Simulation summary

PBEsol predicts that monoclinic SnGe (space group C2/m) (-2.4% (010) biaxial strain) has a calculated energy band gap of 0.0 eV.
sX-LDA gives tetragonal Cs2HfBr5I (space group I4mm) (-1% (110) biaxial strain) a calculated energy band gap of 3.2 eV.
PBEsol predicts that tetragonal RuPd3Ge2Si2 (space group P4mm) (-0.75% (001) biaxial strain) has a calculated energy band gap of 0.0 eV.
PBEsol gives orthorhombic Pt3AgCu2Al2 (space group Pmmm) a mean atomic volume of 14 Å3/atom.
HSEsol gives tetragonal BeAg2F4 (space group I-42m) an onset of the high-absorption region (α ≥ 10/μm) of 6.134 eV, a reflectance (589 nm) of 4.915 %, a real refractive index (589 nm) of 1.570, an optical extinction coefficient at a wavelength of 589 nm of 0.000, a real refractive index (193 nm) of 1.870 and an optical extinction coefficient at a wavelength of 193 nm of 0.232.
PBEsol predicts that AuPbBi (space group P3m1) (on the lattice of AuSnBi) has a mean NN distance of 2.811 Å and an average Pb-site bond length (3 nearest neighbors) of 2.834 Å.
HSE12s gives tetragonal Ti2InSi (space group P4/mmm) (in the Ti2InGa lattice) a calculated energy band gap of 0.0 eV.
r2SCAN predicts that orthorhombic Na2ThF6 (space group Immm) has a ΔE_f of -3.8 eV/atom.
HSEsol predicts that HfPd7 (space group Fm-3m) (at 6 GPa) has a calculated energy band gap of 0.0 eV.
MEAM (force field) gives hexagonal CoNi3 (space group P-6m2) (+1% (0001) biaxial strain) a strain energy of 2.635 meV per atom and an average in-plane stress (σ_xx + σ_yy)/2 (tensile > 0) of 3.752 GPa.
GW (G0W0 from r2SCAN) predicts that cubic RbVBr6 (space group F-43m) (in the CsVBr6 lattice) has a calculated energy band gap of 2.3 eV.
rev-vdW-DF2 predicts that rhombohedral CGa4Cl6O (space group R3m) has a calculated minimum direct energy gap of 2.598 eV.
LMBJ gives orthorhombic Rb2PdO2 (space group Immm) an electron effective mass m* of 2.31 mₑ.
HSE06 predicts that tetragonal Co2Pt3Ni2 (space group I4mm) (+2.4% [110] uniaxial strain, lateral dimensions fixed) (remark: doubtful: the cell isn't fully relaxed) has a calculated energy band gap of 0.0 eV.
MACE-MPA-0 (machine-learned potential) predicts that cubic Hf2RuIr (space group Fm-3m) has a polycrystalline shear modulus in the Voigt-Reuss-Hill approximation of 44.78 GPa, a Young's modulus (Voigt–Reuss–Hill average) of 124.4 GPa, a single-crystal elastic constant C11 of 220.6 GPa, a single-crystal elastic constant C12 of 168.6 GPa, a single-crystal elastic constant C44 of 64.40 GPa and a VRH Poisson's ratio of 0.389.
LDA gives monoclinic Ni5Ge2Si3 (space group P2/m) (under 4.5 GPa pressure) a DOS within ~0.2 eV of E_F of 0.389 states/eV per atom.